Simulation summary

Task: estimate the r2SCAN result for CoNbB2 [Pnma, orthorhombic].
Answer: hyperbolic bandwidth 0.00 eV, C*_ab 4, L* 77, a* (redness/greenness) -1, b* color value (+ yellow, − blue) 4 and minimum plasma energy over polarizations 2.15 eV

Task: estimate the HSE06 result for strontium selenate [Pbcn, orthorhombic].
Answer: calculated E_g 4.17 eV